{"formula": "monoclinic aluminum monosulfide", "sg": "No. 12", "xc": "r²SCAN+rVV10", "electron effective mass [m_e]": 0.71}
{"formula": "tetragonal CaLaCo4As4", "sg": "No. 123", "xc": "DFT (r2SCAN)", "bulk modulus −V(∂P/∂V) [GPa]": 91.2}
{"formula": "monoclinic Mg3In4Sn", "sg": "No. 12", "xc": "DFT (r2SCAN)", "reflectivity at 450 nm [%]": 86, "reflectivity at 550 nm [%]": 86, "reflectivity at 633 nm [%]": 86, "reflectivity at 650 nm [%]": 86}
{"formula": "trigonal Cs2BaTa6O3Br15", "sg": "No. 163", "xc": "r²SCAN+rVV10", "net magnetic moment μ [Bohr magnetons per atom]": 0.04}
{"formula": "tetragonal VPt9Al2", "sg": "No. 123", "xc": "DFT (r2SCAN)", "calculated band-gap energy (incl. SOC) [eV]": 0.00}
{"formula": "monoclinic AsSeCl", "sg": "No. 14", "xc": "r²SCAN+rVV10", "effective electron mass at 8° to the c direction [m_e]": 0.41, "electron effective mass along [010] [m_e]": 0.49, "m_n* at 8° to the bc-plane normal [m_e]": 1.8}
{"formula": "MgCu2Au6", "sg": "C2/m", "xc": "DFT (r2SCAN)", "reflectivity at 450 nm [%]": 51, "reflectivity at 550 nm [%]": 62, "reflectivity at 633 nm [%]": 81, "reflectivity at 650 nm [%]": 84}
{"formula": "orthorhombic Mg5Pt2Ag", "sg": "No. 55", "xc": "DFT (r2SCAN)", "number of 5d electrons per platinum atom in filled states": 9.5, "Pt 5d-band center vs. E_F (occupied states) [eV]": -3.17, "number of 4d electrons per silver atom in filled states": 9.9, "Ag 4d-band center vs. E_F (occupied states) [eV]": -5.70}
{"formula": "orthorhombic Sr5VN5", "sg": "No. 57", "xc": "DFT (r2SCAN)", "hole mass parallel to the c-axis [m_e]": 3.3, "effective mass of holes in the b direction [m_e]": 4.6, "m_h* along a [m_e]": 16}
{"formula": "monoclinic Y2Ag5F12", "sg": "No. 12", "xc": "DFT (r2SCAN)", "mean Bader charge on silver atoms [e]": 0.86, "mean Bader charge on yttrium atoms [e]": 2.39, "mean Bader charge on fluorine atoms [e]": -0.76}
{"formula": "tetragonal YPd5As", "sg": "No. 123", "xc": "DFT (r2SCAN)", "CIELAB lightness L*": 82, "CIELAB a*": -3, "CIELAB b*": 10, "CIE 1976 a,b chroma": 11}
{"formula": "orthorhombic SrYFe2O6", "sg": "No. 31", "xc": "r²SCAN+U", "largest on-site spin moment (sphere-integrated) [μB]": 3.71, "energy of the lowest competing magnetic order relative to the lowest altermagnetic order [meV per magnetic atom]": -27}
{"formula": "K2Pt(NO2)4Cl2", "sg": "P21/c", "xc": "DFT (r2SCAN)", "bulk/shear modulus ratio": 2.58, "longitudinal speed of sound [km s⁻¹]": 2.81, "speed of sound (transverse waves) [km s⁻¹]": 1.42, "average sound velocity [km s⁻¹]": 1.59, "characteristic Debye temperature Θ [K]": 185, "minimum phonon thermal conductivity [W m-1 K-1]": 0.48}
{"formula": "CsCdVCl6", "sg": "C2", "xc": "r²SCAN+U+rVV10", "n-type DOS effective mass [m_e]": 11, "effective density of states in the conduction band at 300 K [cm⁻³]": 9.1e+20, "energy offset of the next same-spin conduction band [eV]": 1.18, "hole effective mass [m_e]": 16, "m_dh* [m_e]": 8.8, "effective density of states in the valence band at 300 K [cm⁻³]": 6.6e+20}
{"formula": "orthorhombic YbCo2Al8", "sg": "No. 55", "xc": "DFT (r2SCAN)", "NN Co–Al separation [angstrom]": 2.31, "NN Yb–Al separation [angstrom]": 3.06}
{"formula": "tetragonal Pd5SnSb", "sg": "No. 123", "xc": "DFT (r2SCAN)", "number of 5s electrons per antimony atom in filled states": 1.5, "Sb 5s-band center vs. E_F (occupied states) [eV]": -10.62, "number of 5p electrons per antimony atom in filled states": 3.3, "Sb 5p-band center vs. E_F (occupied states) [eV]": -4.39}